| Compound | Space group | Case | Method | Remark | Substitutional energy [eV] |
|---|---|---|---|---|---|
| Mo7CrN8 | P3m1 | W substituting for Mo (site 3 of 3), 1 in 14 | hybrid DFT (HSE06) | doubtful: it includes the strain energy of another functional's geometry | 0.36 |